First-principles data

α-AlF3(01-12) with one added AlF3 unit, reaction Al(acac)3* → Al(acac)3(g) at the added Al atom (originally bonded to 5 F), 1.92 nm² cell by r2SCAN+rVV10 (remark: not checked against measurements; a state may be metastable; crowded by its periodic images) → energy required for desorption of the etch product 3.86 eV
fluorinated α-Al2O3(0001), with 10.2 F per nm², reaction Al(NMe2)2* + F* → Al vacancy + AlF(NMe2)2(g) at a top Al atom (originally bonded to 3 F and 3 O), in a rebuilt form of the surface, 1.37 nm² cell by r2SCAN+rVV10 (remark: not checked against measurements; the starting site has a lower form; the surface has many rebuilt forms, and lower ones may exist) → energy required for desorption of the etch product 6.11 eV